Relaxed structures from a DFT study of the reaction O-H* + SiH3Me → O-SiH2Me* + H2 (first ligand exchange) on α-cristobalite SiO2(101) with 4.9 single silanols per nm²

They can include metastable forms, forms that only their symmetry keeps from distorting, and reference structures, such as a clean host or a free molecule. Many lattices were held, and may come from another functional. Learned potentials proposed many of the starting structures, and made any amorphous part.

A slab (1 C, 22 H, 64 O and 33 Si atoms), relaxed in r2SCAN+rVV10 with the first 40 atoms held:
120
Lattice="12.8567 0 0 -2.0524 12.6918 0 0 0 25" pbc="T T F"
H 7.08 2.814 6
H 3.353 5.987 6
H -0.375 9.16 6
H 8.755 12.333 6
H 1.73 0.184 6.474
H 10.859 3.357 6.474
H 7.132 6.53 6.474
H 3.405 9.703 6.474
O 5.86 1.102 7.332
O 2.133 4.275 7.332
O 11.262 7.448 7.332
O 7.535 10.621 7.332
Si 6.589 2.542 7.355
Si 2.862 5.715 7.355
Si -0.866 8.888 7.355
Si 8.264 12.061 7.355
Si 2.254 0.294 7.843
O 9.266 0.518 7.774
Si 11.383 3.467 7.843
O 5.539 3.691 7.774
Si 7.656 6.64 7.843
O 1.812 6.864 7.774
Si 3.929 9.813 7.843
O 10.942 10.037 7.774
O 0 2.816 7.898
O 9.129 5.989 7.898
O 5.402 9.162 7.898
O 1.675 12.335 7.898
Si 5.232 0.017 8.345
O 2.383 1.84 8.29
Si 1.505 3.19 8.345
O 11.512 5.013 8.29
Si 10.634 6.363 8.345
O 7.785 8.186 8.29
Si 6.907 9.536 8.345
O 4.058 11.358 8.29
O 7.806 2.577 8.414
O 4.078 5.75 8.414
O 0.351 8.923 8.414
O 9.48 12.096 8.414
Si 9.107 1.719 8.856
O 10.408 2.676 8.866
Si 5.379 4.894 8.853
O 6.681 5.849 8.865
Si 1.651 8.064 8.853
O 2.953 9.021 8.865
Si 10.779 11.238 8.854
O -0.774 12.193 8.866
O 5.226 0.645 9.835
O 1.519 3.836 9.82
O 10.655 7.01 9.821
O 6.94 10.184 9.819
O 1.459 7.476 10.346
O 8.918 1.153 10.358
O 5.195 4.328 10.355
O 10.576 10.661 10.35
O 0.057 2.172 11.235
O 9.187 5.351 11.228
O 5.429 8.545 11.208
Si 6.239 9.949 11.245
Si 4.561 0.432 11.29
Si 0.834 3.595 11.255
Si 9.971 6.77 11.256
O 1.701 11.719 11.296
O 3.576 1.666 11.633
O -0.19 4.803 11.577
O 8.949 7.978 11.578
O 5.235 11.174 11.553
Si 9.38 1.369 11.898
Si 5.66 4.567 11.89
Si 1.918 7.702 11.883
Si 11.038 10.87 11.89
O -0.355 10.245 12.142
O 10.852 0.765 12.16
O 7.125 3.953 12.163
O 5.784 6.138 12.246
O 3.393 7.102 12.15
O 2.032 9.272 12.236
O 9.493 2.936 12.272
O -1.692 12.437 12.26
O 5.732 0.433 12.411
Si 12.404 1.134 12.382
O 1.99 3.633 12.385
Si 8.676 4.323 12.382
O 11.126 6.793 12.39
Si 4.936 7.507 12.36
O 7.382 9.951 12.39
Si 1.186 10.639 12.401
Si -0.411 5.921 12.733
Si 8.708 9.09 12.736
Si 5.01 12.263 12.734
O 8.321 0.583 12.837
Si 3.326 2.806 12.763
O 4.596 3.806 12.84
O 0.863 6.913 12.826
O 9.972 10.094 12.832
O -0.203 1.823 13.838
O 8.923 5.024 13.835
O 5.18 8.218 13.812
O 1.372 11.249 13.894
O -0.768 5.191 14.146
H 6.09 8.165 14.145
O 8.353 8.349 14.144
O 4.715 11.48 14.133
H 0.702 1.766 14.178
O 2.959 2.156 14.206
H 9.835 4.983 14.161
H 5.005 10.559 14.184
H 2.281 11.347 14.208
H -0.372 4.327 14.315
H 8.716 7.466 14.287
H 3.613 1.597 14.648
H 5.039 0.771 15.307
H 3.416 10.598 16.361
Si 5.44 0.364 16.686
H 6.901 0.57 16.794
H 1.81 11.155 16.857
C 2.883 11.292 17.014
H 4.75 1.288 17.622
H 3.109 11.021 18.049

A slab (1 C, 22 H, 64 O and 33 Si atoms), relaxed in r2SCAN+rVV10 with the first 40 atoms held:
120
Lattice="12.8567 0 0 -2.0524 12.6918 0 0 0 25" pbc="T T F"
H 7.08 2.814 6
H 3.353 5.987 6
H -0.375 9.16 6
H 8.755 12.333 6
H 1.73 0.184 6.474
H 10.859 3.357 6.474
H 7.132 6.53 6.474
H 3.405 9.703 6.474
O 5.86 1.102 7.332
O 2.133 4.275 7.332
O 11.262 7.448 7.332
O 7.535 10.621 7.332
Si 6.589 2.542 7.355
Si 2.862 5.715 7.355
Si -0.866 8.888 7.355
Si 8.264 12.061 7.355
Si 2.254 0.294 7.843
O 9.266 0.518 7.774
Si 11.383 3.467 7.843
O 5.539 3.691 7.774
Si 7.656 6.64 7.843
O 1.812 6.864 7.774
Si 3.929 9.813 7.843
O 10.942 10.037 7.774
O 0 2.816 7.898
O 9.129 5.989 7.898
O 5.402 9.162 7.898
O 1.675 12.335 7.898
Si 5.232 0.017 8.345
O 2.383 1.84 8.29
Si 1.505 3.19 8.345
O 11.512 5.013 8.29
Si 10.634 6.363 8.345
O 7.785 8.186 8.29
Si 6.907 9.536 8.345
O 4.058 11.358 8.29
O 7.806 2.577 8.414
O 4.078 5.75 8.414
O 0.351 8.923 8.414
O 9.48 12.096 8.414
Si 9.109 1.721 8.85
Si 5.379 4.893 8.85
O 10.41 2.677 8.865
O 6.68 5.85 8.864
Si 1.65 8.065 8.857
O 2.952 9.022 8.865
Si 10.774 11.236 8.851
O -0.773 12.187 8.868
O 5.242 0.625 9.844
O 1.54 3.828 9.826
O 10.681 7.022 9.813
O 6.909 10.172 9.831
O 5.205 4.295 10.34
O 10.514 10.66 10.335
O 8.935 1.154 10.351
O 1.461 7.488 10.354
O 0.127 2.125 11.234
O 9.203 5.355 11.186
Si 9.997 6.766 11.243
Si 4.603 0.413 11.308
Si 0.876 3.561 11.267
O 5.439 8.567 11.298
Si 6.265 9.959 11.294
O 1.766 11.692 11.357
O 3.603 1.639 11.643
O -0.163 4.75 11.603
O 8.976 7.968 11.572
O 5.293 11.201 11.646
Si 9.443 1.395 11.871
Si 5.703 4.548 11.861
Si 1.935 7.68 11.894
Si 11.05 10.822 11.853
O -0.343 10.158 11.956
O 10.9 0.752 12.119
O 7.169 3.925 12.122
O 3.408 7.062 12.126
O 9.579 2.965 12.225
O 5.819 6.12 12.185
Si 8.715 4.323 12.342
O 2.036 9.241 12.298
O -1.647 12.382 12.253
O 5.769 0.447 12.435
Si 12.456 1.083 12.367
O 2.031 3.595 12.402
O 11.149 6.758 12.378
Si 4.946 7.468 12.391
O 7.444 9.95 12.401
Si 1.151 10.592 12.383
Si -0.392 5.887 12.738
Si 8.75 9.062 12.748
O 8.377 0.669 12.839
Si 3.384 2.791 12.765
O 4.653 3.787 12.832
O 0.886 6.871 12.829
O 10.028 10.053 12.843
Si 5.083 12.331 12.783
O -0.17 1.76 13.834
O 8.944 5.028 13.797
O 5.126 8.041 13.896
O 1.088 11.169 13.895
H 9.852 4.989 14.134
O 8.42 8.3 14.146
H 0.712 1.654 14.214
O 3.081 2.141 14.228
O -0.761 5.171 14.156
H 8.69 7.376 14.219
H 6.029 8.22 14.191
O 4.913 11.647 14.228
H 1.753 11.781 14.226
H -0.363 4.311 14.334
H 3.821 1.801 14.74
H 2.926 12.647 15.42
H 2.898 9.649 15.508
H 7.079 10.66 15.496
Si 4.123 11.765 15.657
C 3.569 10.108 16.239
H 7.248 10.374 16.163
H 4.419 9.437 16.378
H 4.976 12.471 16.64
H 3.036 10.196 17.19

A slab (1 C, 22 H, 64 O and 33 Si atoms), relaxed in r2SCAN+rVV10 with the first 40 atoms held:
120
Lattice="12.8567 0 0 -2.0524 12.6918 0 0 0 25" pbc="T T F"
H 7.08 2.814 6
H 3.353 5.987 6
H -0.375 9.16 6
H 8.755 12.333 6
H 1.73 0.184 6.474
H 10.859 3.357 6.474
H 7.132 6.53 6.474
H 3.405 9.703 6.474
O 5.86 1.102 7.332
O 2.133 4.275 7.332
O 11.262 7.448 7.332
O 7.535 10.621 7.332
Si 6.589 2.542 7.355
Si 2.862 5.715 7.355
Si -0.866 8.888 7.355
Si 8.264 12.061 7.355
Si 2.254 0.295 7.843
O 9.267 0.518 7.774
Si 11.383 3.467 7.843
O 5.539 3.691 7.774
Si 7.656 6.64 7.843
O 1.812 6.864 7.774
Si 3.929 9.813 7.843
O 10.941 10.037 7.774
O 0 2.816 7.898
O 9.129 5.989 7.898
O 5.402 9.162 7.898
O 1.675 12.335 7.898
Si 5.232 0.017 8.345
O 2.383 1.84 8.29
Si 1.505 3.19 8.345
O 11.512 5.013 8.29
Si 10.634 6.363 8.345
O 7.785 8.186 8.29
Si 6.907 9.536 8.345
O 4.058 11.358 8.29
O 7.806 2.577 8.414
O 4.078 5.75 8.414
O 0.351 8.923 8.414
O 9.481 12.096 8.414
Si 9.106 1.72 8.853
O 10.409 2.675 8.865
Si 5.378 4.891 8.853
O 6.68 5.848 8.865
Si 1.65 8.065 8.853
O 2.954 9.02 8.866
Si 10.782 11.239 8.853
O -0.773 12.195 8.866
O 5.25 0.668 9.818
O 1.526 3.833 9.823
O 10.659 7.008 9.822
O 6.907 10.168 9.833
O 5.187 4.305 10.347
O 1.446 7.488 10.348
O 8.919 1.15 10.355
O 10.595 10.668 10.353
O 0.067 2.167 11.234
O 9.177 5.349 11.22
O 1.754 11.685 11.233
Si 4.573 0.421 11.256
Si 0.847 3.589 11.261
Si 9.972 6.762 11.255
O 5.455 8.531 11.288
Si 6.248 9.943 11.288
O 3.542 1.621 11.583
O -0.175 4.796 11.587
O 8.955 7.973 11.58
O 5.249 11.165 11.633
Si 9.39 1.376 11.889
Si 5.652 4.522 11.885
Si 1.921 7.693 11.885
Si 11.069 10.877 11.889
O 7.126 3.917 12.141
O 3.387 7.067 12.117
O -0.313 10.278 12.141
O 10.858 0.762 12.153
O 5.77 6.09 12.248
O 9.511 2.943 12.26
O 2.051 9.258 12.259
O -1.684 12.441 12.276
O 5.735 0.465 12.378
Si 12.407 1.136 12.383
O 2.003 3.613 12.393
Si 8.669 4.316 12.37
O 11.124 6.776 12.391
Si 4.926 7.46 12.395
O 7.425 9.961 12.403
Si 1.238 10.647 12.376
Si 3.323 2.741 12.738
Si -0.408 5.914 12.74
Si 8.743 9.085 12.74
O 8.337 0.601 12.844
O 4.598 3.732 12.827
O 0.86 6.914 12.83
O 10.019 10.077 12.826
Si 5.003 12.306 12.761
O -0.211 1.833 13.839
O 8.902 5.018 13.824
O 1.478 11.338 13.833
O 5.093 8.087 13.882
H 0.7 1.793 14.168
O 2.968 2.011 14.152
H 9.808 4.97 14.164
O -0.759 5.182 14.153
H 5.991 8.148 14.234
O 8.433 8.36 14.164
H 2.383 11.284 14.176
O 4.615 11.654 14.197
H 3.361 1.146 14.318
H -0.382 4.307 14.307
H 8.753 7.458 14.288
H 5.2 10.996 14.599
H 8.136 12.487 14.758
H 9.343 11.217 14.999
H 6.473 10.094 15.461
C 8.613 11.85 15.507
H 9.153 12.496 16.204
Si 7.35 10.832 16.42
H 6.451 11.694 17.227
H 7.965 9.812 17.301

A slab (1 C, 22 H, 64 O and 33 Si atoms), relaxed in r2SCAN+rVV10 with the first 40 atoms held:
120
Lattice="12.8567 0 0 -2.0524 12.6918 0 0 0 25" pbc="T T F"
H 7.08 2.814 6
H 3.353 5.987 6
H -0.375 9.16 6
H 8.755 12.333 6
H 1.73 0.184 6.474
H 10.859 3.357 6.474
H 7.132 6.53 6.474
H 3.405 9.703 6.474
O 5.86 1.102 7.332
O 2.133 4.275 7.332
O 11.262 7.448 7.332
O 7.535 10.621 7.332
Si 6.589 2.542 7.355
Si 2.862 5.715 7.355
Si -0.866 8.888 7.355
Si 8.264 12.061 7.355
Si 2.254 0.295 7.843
O 9.267 0.518 7.774
Si 11.383 3.467 7.843
O 5.539 3.691 7.774
Si 7.656 6.64 7.843
O 1.812 6.864 7.774
Si 3.929 9.813 7.843
O 10.941 10.037 7.774
O 0 2.816 7.898
O 9.129 5.989 7.898
O 5.402 9.162 7.898
O 1.675 12.335 7.898
Si 5.232 0.017 8.345
O 2.383 1.84 8.29
Si 1.505 3.19 8.345
O 11.512 5.013 8.29
Si 10.634 6.363 8.345
O 7.785 8.186 8.29
Si 6.907 9.536 8.345
O 4.058 11.358 8.29
O 7.806 2.577 8.414
O 4.078 5.75 8.414
O 0.351 8.923 8.414
O 9.481 12.096 8.414
Si 9.105 1.719 8.855
O 10.409 2.674 8.865
Si 5.378 4.892 8.854
O 6.681 5.848 8.866
Si 1.651 8.066 8.854
O 2.954 9.021 8.866
Si 10.781 11.239 8.853
O -0.774 12.195 8.866
O 5.252 0.659 9.824
O 1.523 3.831 9.824
O 10.653 7.006 9.824
O 6.923 10.175 9.825
O 8.907 1.151 10.355
O 5.181 4.32 10.353
O 1.454 7.495 10.353
O 10.591 10.661 10.35
O 0.063 2.167 11.239
O 9.188 5.335 11.227
O 5.454 8.515 11.237
O 1.732 11.688 11.232
Si 4.572 0.414 11.261
Si 0.845 3.587 11.263
Si 9.969 6.755 11.258
Si 6.244 9.931 11.264
O 3.551 1.623 11.587
O -0.175 4.796 11.592
O 8.941 7.956 11.59
O 5.23 11.143 11.594
Si 9.373 1.361 11.894
Si 5.645 4.529 11.893
Si 1.918 7.705 11.892
Si 11.053 10.87 11.889
O 10.847 0.756 12.134
O 7.119 3.926 12.143
O 3.389 7.095 12.144
O -0.33 10.272 12.151
O 9.491 2.925 12.28
O 5.761 6.095 12.274
O 2.039 9.27 12.273
O -1.694 12.436 12.27
O 5.727 0.435 12.393
Si 12.393 1.13 12.378
O 2.001 3.61 12.395
Si 8.665 4.308 12.377
O 11.125 6.78 12.391
Si 4.935 7.478 12.38
O 7.402 9.947 12.395
Si 1.217 10.655 12.38
Si 3.321 2.739 12.742
Si -0.408 5.916 12.742
Si 8.723 9.079 12.741
Si 4.998 12.263 12.746
O 8.319 0.571 12.834
O 4.592 3.736 12.834
O 0.86 6.917 12.832
O 10.001 10.067 12.82
O -0.232 1.817 13.84
O 8.894 5.018 13.829
O 5.162 8.173 13.838
O 1.453 11.356 13.834
H 0.681 1.8 14.165
O 2.965 2.005 14.153
H 9.795 4.96 14.18
O -0.76 5.191 14.158
H 6.063 8.123 14.188
O 8.394 8.357 14.164
H 2.359 11.306 14.176
O 4.642 11.541 14.161
H 3.338 1.128 14.305
H -0.389 4.316 14.319
H 8.735 7.464 14.298
H 5.04 10.68 14.338
H 8.561 11.925 14.626
H -1.275 11.985 15.086
H 11.082 10.314 15.35
C -1.83 11.326 15.758
Si 9.249 11.87 15.941
H 11.215 0.521 16.567
H -1.322 11.33 16.726
H 8.505 10.913 16.801

A slab (1 C, 22 H, 64 O and 33 Si atoms), relaxed in r2SCAN+rVV10 with the first 40 atoms held:
120
Lattice="12.8567 0 0 -2.0524 12.6918 0 0 0 25" pbc="T T F"
H 7.08 2.814 6
H 3.353 5.987 6
H -0.375 9.16 6
H 8.755 12.333 6
H 1.73 0.184 6.474
H 10.859 3.357 6.474
H 7.132 6.53 6.474
H 3.405 9.703 6.474
O 5.86 1.102 7.332
O 2.133 4.275 7.332
O 11.262 7.448 7.332
O 7.535 10.621 7.332
Si 6.589 2.542 7.355
Si 2.862 5.715 7.355
Si -0.866 8.888 7.355
Si 8.264 12.061 7.355
Si 2.254 0.295 7.843
O 9.267 0.518 7.774
Si 11.383 3.467 7.843
O 5.539 3.691 7.774
Si 7.656 6.64 7.843
O 1.812 6.864 7.774
Si 3.929 9.813 7.843
O 10.941 10.037 7.774
O 0 2.816 7.898
O 9.129 5.989 7.898
O 5.402 9.162 7.898
O 1.675 12.335 7.898
Si 5.232 0.017 8.345
O 2.383 1.84 8.29
Si 1.505 3.19 8.345
O 11.512 5.013 8.29
Si 10.634 6.363 8.345
O 7.785 8.186 8.29
Si 6.907 9.536 8.345
O 4.058 11.358 8.29
O 7.806 2.577 8.414
O 4.078 5.75 8.414
O 0.351 8.923 8.414
O 9.481 12.096 8.414
Si 9.106 1.721 8.853
O 10.41 2.674 8.865
Si 5.378 4.891 8.854
O 6.68 5.848 8.865
Si 1.65 8.065 8.853
O 2.955 9.019 8.867
Si 10.782 11.239 8.852
O -0.773 12.195 8.866
O 5.255 0.669 9.816
O 1.532 3.837 9.821
O 10.667 7.012 9.819
O 6.895 10.158 9.839
O 5.186 4.302 10.347
O 1.438 7.489 10.348
O 8.922 1.159 10.36
O 10.593 10.67 10.353
O 0.092 2.155 11.226
O 9.179 5.351 11.203
Si 9.976 6.762 11.248
O 1.773 11.67 11.228
Si 4.587 0.409 11.254
Si 0.86 3.583 11.259
O 5.464 8.531 11.334
Si 6.256 9.942 11.307
O 3.548 1.601 11.587
O -0.171 4.78 11.591
O 8.957 7.97 11.573
O 5.26 11.169 11.655
Si 9.406 1.393 11.888
Si 5.656 4.515 11.884
Si 1.923 7.68 11.883
Si 11.076 10.869 11.887
O 10.872 0.773 12.145
O 7.134 3.912 12.132
O 3.386 7.043 12.097
O -0.302 10.272 12.122
O 9.529 2.959 12.263
O 5.769 6.08 12.253
O 2.058 9.244 12.269
O -1.677 12.433 12.285
O 5.752 0.453 12.372
Si 12.424 1.133 12.378
O 2.019 3.607 12.389
Si 8.673 4.325 12.359
O 11.127 6.766 12.384
Si 4.916 7.444 12.415
O 7.449 9.967 12.406
Si 1.248 10.634 12.368
Si 3.332 2.726 12.736
Si -0.407 5.903 12.739
Si 8.758 9.075 12.744
O 4.611 3.712 12.827
O 0.861 6.902 12.829
O 10.039 10.062 12.827
Si 5.032 12.32 12.775
O 8.358 0.625 12.855
O -0.193 1.84 13.831
O 8.897 5.043 13.809
O 1.478 11.334 13.825
O 5.024 8.03 13.919
O 2.974 1.992 14.149
H 9.804 5.008 14.148
H 0.721 1.813 14.152
O -0.763 5.171 14.151
H 8.681 7.397 14.224
O 8.467 8.337 14.162
H 2.36 11.226 14.206
O 4.704 11.646 14.213
H 3.327 1.103 14.281
H -0.411 4.283 14.287
H 5.895 8.26 14.261
H 8.354 11.892 14.3
H 5.26 11.818 14.983
H 9.576 11.131 15.326
C 8.728 11.821 15.324
H 11.142 0.119 15.616
H 6.857 9.907 16.086
H 6.238 12.186 16.427
Si 7.393 11.233 16.475
H 7.838 11.182 17.887

A slab (1 C, 22 H, 64 O and 33 Si atoms), relaxed in r2SCAN+rVV10 with the first 40 atoms held:
120
Lattice="12.8567 0 0 -2.0524 12.6918 0 0 0 25" pbc="T T F"
H 7.08 2.814 6
H 3.353 5.987 6
H -0.375 9.16 6
H 8.755 12.333 6
H 1.73 0.184 6.474
H 10.859 3.357 6.474
H 7.132 6.53 6.474
H 3.405 9.703 6.474
O 5.86 1.102 7.332
O 2.133 4.275 7.332
O 11.262 7.448 7.332
O 7.535 10.621 7.332
Si 6.589 2.542 7.355
Si 2.862 5.715 7.355
Si -0.866 8.888 7.355
Si 8.264 12.061 7.355
Si 2.254 0.294 7.843
O 9.266 0.518 7.774
Si 11.383 3.467 7.843
O 5.539 3.691 7.774
Si 7.656 6.64 7.843
O 1.812 6.864 7.774
Si 3.929 9.813 7.843
O 10.942 10.037 7.774
O 0 2.816 7.898
O 9.129 5.989 7.898
O 5.402 9.162 7.898
O 1.675 12.335 7.898
Si 5.232 0.017 8.345
O 2.383 1.84 8.29
Si 1.505 3.19 8.345
O 11.512 5.013 8.29
Si 10.634 6.363 8.345
O 7.785 8.186 8.29
Si 6.907 9.536 8.345
O 4.058 11.358 8.29
O 7.806 2.577 8.414
O 4.078 5.75 8.414
O 0.351 8.923 8.414
O 9.48 12.096 8.414
Si 9.107 1.719 8.853
O 10.408 2.676 8.866
Si 5.379 4.893 8.852
O 6.681 5.849 8.866
Si 1.652 8.065 8.853
O 2.954 9.022 8.866
Si 10.78 11.238 8.853
O -0.774 12.194 8.867
O 5.234 0.655 9.83
O 1.523 3.84 9.819
O 10.653 7.007 9.824
O 6.927 10.183 9.822
O 1.463 7.479 10.348
O 10.581 10.658 10.348
O 8.921 1.142 10.351
O 5.193 4.318 10.352
O 0.067 2.181 11.24
O 9.186 5.356 11.246
O 5.448 8.535 11.231
Si 4.571 0.434 11.284
Si 0.843 3.603 11.258
Si 9.974 6.773 11.263
Si 6.243 9.946 11.258
O 1.728 11.714 11.284
O 3.571 1.656 11.626
O -0.178 4.812 11.583
O 8.959 7.986 11.589
O 5.23 11.16 11.587
Si 9.397 1.362 11.884
Si 5.665 4.55 11.884
Si 1.931 7.703 11.884
Si 11.058 10.873 11.883
O 10.867 0.757 12.145
O 3.402 7.094 12.146
O -0.334 10.249 12.127
O 7.13 3.933 12.155
O 5.789 6.118 12.243
O 2.05 9.272 12.238
O -1.67 12.441 12.245
O 9.505 2.929 12.256
O 5.747 0.459 12.4
Si 12.417 1.132 12.377
O 2.004 3.642 12.383
Si 8.68 4.31 12.385
O 11.132 6.797 12.394
Si 4.947 7.489 12.373
O 7.399 9.965 12.392
Si 1.208 10.641 12.394
Si -0.402 5.93 12.738
Si 8.725 9.105 12.741
Si 5.013 12.278 12.741
O 8.343 0.576 12.83
Si 3.328 2.793 12.759
O 4.606 3.784 12.84
O 0.873 6.921 12.829
O 9.995 10.102 12.832
O -0.2 1.806 13.841
O 5.186 8.17 13.835
O 8.921 4.982 13.85
O 1.392 11.268 13.879
H 0.707 1.756 14.178
O 2.951 2.138 14.197
H 9.835 4.95 14.171
O -0.761 5.204 14.152
H 6.096 8.131 14.163
O 8.366 8.383 14.157
H 2.293 11.319 14.224
O 4.685 11.568 14.169
H -0.332 4.363 14.348
H 5.072 10.702 14.343
H 8.793 7.542 14.355
H 3.534 1.474 14.593
H 7.443 1.855 14.833
H 6.187 3.1 14.873
C 6.777 2.418 15.49
H 4.724 0.562 15.578
H 7.397 3.022 16.157
Si 5.672 1.289 16.474
H 6.432 0.258 17.219
H 4.842 2.061 17.432

A slab (1 C, 20 H, 64 O and 33 Si atoms), relaxed in r2SCAN+rVV10 with the first 40 atoms held:
118
Lattice="12.8567 0 0 -2.0524 12.6918 0 0 0 25" pbc="T T F"
H 7.08 2.814 6
H 3.353 5.987 6
H -0.375 9.16 6
H 8.755 12.333 6
H 1.73 0.184 6.474
H 10.859 3.357 6.474
H 7.132 6.53 6.474
H 3.405 9.703 6.474
O 5.86 1.102 7.332
O 2.133 4.275 7.332
O 11.262 7.448 7.332
O 7.535 10.621 7.332
Si 6.589 2.542 7.355
Si 2.862 5.715 7.355
Si -0.866 8.888 7.355
Si 8.264 12.061 7.355
Si 2.254 0.295 7.843
O 9.267 0.518 7.774
Si 11.383 3.467 7.843
O 5.539 3.691 7.774
Si 7.656 6.64 7.843
O 1.812 6.864 7.774
Si 3.929 9.813 7.843
O 10.941 10.037 7.774
O 0 2.816 7.898
O 9.129 5.989 7.898
O 5.402 9.162 7.898
O 1.675 12.335 7.898
Si 5.232 0.017 8.345
O 2.383 1.84 8.29
Si 1.505 3.19 8.345
O 11.512 5.013 8.29
Si 10.634 6.363 8.345
O 7.785 8.186 8.29
Si 6.907 9.536 8.345
O 4.058 11.358 8.29
O 7.806 2.577 8.414
O 4.078 5.75 8.414
O 0.351 8.923 8.414
O 9.481 12.096 8.414
Si 10.774 11.238 8.849
Si 9.108 1.72 8.853
O 10.409 2.677 8.865
Si 5.379 4.894 8.852
O 6.682 5.848 8.865
Si 1.651 8.065 8.855
O 2.954 9.021 8.866
O -0.773 12.187 8.868
O 5.248 0.631 9.842
O 1.532 3.822 9.829
O 10.667 7.011 9.82
O 6.935 10.179 9.821
O 10.518 10.662 10.335
O 8.925 1.151 10.353
O 5.192 4.328 10.355
O 1.464 7.494 10.357
O 0.104 2.126 11.24
O 9.217 5.322 11.208
O 5.459 8.519 11.22
Si 4.6 0.393 11.301
Si 0.867 3.555 11.27
Si 9.99 6.745 11.254
Si 6.257 9.931 11.258
O 1.732 11.683 11.277
O 3.603 1.62 11.642
O -0.163 4.755 11.606
O 8.958 7.938 11.591
O 5.248 11.142 11.593
Si 9.402 1.358 11.888
Si 5.676 4.548 11.886
Si 1.924 7.695 11.899
Si 11.033 10.829 11.859
O -0.356 10.176 11.99
O 10.874 0.742 12.132
O 7.147 3.935 12.13
O 3.403 7.101 12.153
O 9.524 2.923 12.273
O 5.788 6.114 12.267
O 2.019 9.255 12.306
O -1.674 12.385 12.272
O 5.757 0.393 12.432
Si 12.427 1.089 12.377
O 2.023 3.585 12.402
Si 8.696 4.304 12.365
O 11.148 6.759 12.385
Si 4.95 7.49 12.371
O 7.415 9.93 12.388
Si 1.153 10.619 12.355
Si -0.393 5.887 12.744
Si 8.727 9.055 12.744
O 8.344 0.586 12.829
Si 3.366 2.76 12.769
O 4.628 3.768 12.84
O 0.88 6.883 12.836
O 10.005 10.043 12.834
Si 5.048 12.242 12.772
O -0.196 1.775 13.839
O 8.923 5.02 13.814
O 5.182 8.2 13.825
O 1.245 11.306 13.803
H 0.702 1.709 14.193
O 3.026 2.101 14.218
H 9.826 4.966 14.163
O -0.749 5.174 14.165
H 6.091 8.167 14.159
O 8.371 8.317 14.153
H 4.994 10.552 14.221
O 4.863 11.507 14.203
H -0.375 4.3 14.327
H 8.699 7.417 14.273
H 3.663 1.494 14.61
H 1.656 8.636 15.439
H 3.233 9.428 15.355
Si 1.389 11.08 15.426
C 2.242 9.484 15.81
H 2.131 12.26 15.941
H 0.024 11.1 16.01
H 2.355 9.361 16.891

A slab (1 C, 20 H, 64 O and 33 Si atoms), relaxed in r2SCAN+rVV10 with the first 40 atoms held:
118
Lattice="12.8567 0 0 -2.0524 12.6918 0 0 0 25" pbc="T T F"
H 7.08 2.814 6
H 3.353 5.987 6
H -0.375 9.16 6
H 8.755 12.333 6
H 1.73 0.184 6.474
H 10.859 3.357 6.474
H 7.132 6.53 6.474
H 3.405 9.703 6.474
O 5.86 1.102 7.332
O 2.133 4.275 7.332
O 11.262 7.448 7.332
O 7.535 10.621 7.332
Si 6.589 2.542 7.355
Si 2.862 5.715 7.355
Si -0.866 8.888 7.355
Si 8.264 12.061 7.355
Si 2.254 0.295 7.843
O 9.267 0.518 7.774
Si 11.383 3.467 7.843
O 5.539 3.691 7.774
Si 7.656 6.64 7.843
O 1.812 6.864 7.774
Si 3.929 9.813 7.843
O 10.941 10.037 7.774
O 0 2.816 7.898
O 9.129 5.989 7.898
O 5.402 9.162 7.898
O 1.675 12.335 7.898
Si 5.232 0.017 8.345
O 2.383 1.84 8.29
Si 1.505 3.19 8.345
O 11.512 5.013 8.29
Si 10.634 6.363 8.345
O 7.785 8.186 8.29
Si 6.907 9.536 8.345
O 4.058 11.358 8.29
O 7.806 2.577 8.414
O 4.078 5.75 8.414
O 0.351 8.923 8.414
O 9.481 12.096 8.414
Si 10.774 11.238 8.847
Si 9.108 1.72 8.853
O 10.41 2.677 8.865
Si 5.379 4.894 8.853
O 6.682 5.848 8.865
Si 1.65 8.065 8.854
O 2.953 9.02 8.867
O -0.772 12.186 8.869
O 5.249 0.618 9.846
O 1.535 3.822 9.828
O 10.677 7.01 9.819
O 6.931 10.178 9.823
O 10.511 10.664 10.333
O 8.93 1.156 10.356
O 5.195 4.33 10.356
O 1.45 7.491 10.353
O 0.132 2.105 11.237
O 9.234 5.312 11.2
O 5.47 8.511 11.224
Si 4.62 0.386 11.314
Si 0.879 3.544 11.271
Si 10.005 6.736 11.253
Si 6.266 9.924 11.267
O 1.758 11.673 11.323
O 3.619 1.612 11.648
O -0.166 4.728 11.614
O 8.968 7.924 11.59
O 5.257 11.131 11.62
Si 9.418 1.358 11.889
Si 5.686 4.546 11.886
Si 1.926 7.675 11.89
Si 11.037 10.819 11.851
O -0.351 10.162 11.967
O 10.891 0.74 12.119
O 7.158 3.932 12.123
O 3.407 7.077 12.112
O 9.539 2.923 12.28
O 5.798 6.111 12.273
O 2.019 9.231 12.315
O -1.663 12.369 12.285
O 5.783 0.396 12.436
Si 12.443 1.078 12.377
O 2.038 3.583 12.399
Si 8.706 4.301 12.36
O 11.162 6.749 12.385
Si 4.946 7.479 12.365
O 7.433 9.915 12.388
Si 1.155 10.596 12.369
Si -0.386 5.868 12.747
Si 8.74 9.037 12.747
O 8.368 0.588 12.836
Si 3.378 2.757 12.769
O 4.641 3.763 12.841
O 0.894 6.853 12.832
O 10.022 10.027 12.834
Si 5.074 12.244 12.792
O -0.187 1.77 13.837
O 8.927 5.031 13.806
O 5.124 8.186 13.825
O 1.214 11.242 13.845
H 0.701 1.682 14.211
O 3.04 2.094 14.218
H 9.826 4.974 14.163
O -0.743 5.162 14.172
H 8.68 7.371 14.237
H 6.024 8.198 14.181
O 8.415 8.297 14.159
O 4.936 11.543 14.241
H -0.385 4.28 14.328
H 4.781 10.591 14.265
H 3.66 1.443 14.563
H -1.048 9.173 14.647
H 0.494 8.481 15.184
Si 0.53 10.949 15.323
C -0.243 9.266 15.381
H -0.482 12.012 15.553
H 1.607 11.095 16.33
H -0.672 9.082 16.371
